## protactinium diphosphide (P4/nmm, No. 129)
r2SCAN+SOC results
electronic DOS in a window of about ±0.4 eV centered on the Fermi energy: 0.688 states/eV per atom

## Ba2LaRuO6 (R-3, No. 148), Sc(Ba) center, 1 in every 6 substituted
mTASK results
remark: not the ground state
net spin magnetization integrated over the cell: 8 μ_B
maximum site-projected spin moment: 2.120 μ_B

## SrBi2O6 (P-31m)
r²SCAN results
conduction-band effective mass: 0.41 m_0

## Mg3Nb6O11 (P-3m1, No. 164), Ti(Nb) center, 1 in every 12 substituted
r2SCAN+D3(BJ) results
theoretical E_gap (HOMO-LUMO): 0.000 eV

## Ta4NiP (P4/mcc, No. 124)
PBEsol+DMFT results
theoretical E_g: 0.00 eV

## TiFe2Co5 (100) (I4/mmm, No. 139), 7.7 Å slab
GGA-PBEsol results
remark: doubtful
magnetic moment per atom: 1.43 μB/atom

## Sc2CuS (001) (Cmcm, No. 63), 11.2 Å slab
HSE results
electronic DOS in a window of about ±0.2 eV centered on the Fermi energy: 0.391 states/eV per atom

## Sb2AsS2, S(Sb)[0] center (3-fold site) in a sheet, 30-atom supercell, referenced to the pure elements
r2SCAN+SOC results
remark: doubtful: it includes the strain energy of another functional's geometry
formation energy E_f: 0.71 eV

## Y6GaSb2 (P31m), neutral Ga-on-Sb antisite, 27-atom cell, from the pure elements
SevenNet-0 (machine-learned potential) results
formation energy E_f: 1.19 eV

## Sr6TeSe2I6 (C2/m, No. 12)
HSE06+D3 results
theoretical E_g: 3.76 eV

## Cd6MgZnS6Se2 (Fmm2)
GGA-PBEsol results
orientationally averaged effective hole mass (harmonic average): 0.315 m_0
excess enthalpy over a mechanical mixture of Pmm2 Cd3ZnS3Se and Pmm2 Cd3MgS3Se: -0.740 meV atom⁻¹

## Y2Cu2Ga (100) (Immm, No. 71), 8.2 Å slab
BEEF-vdW results
theoretical E_g: 0.00 eV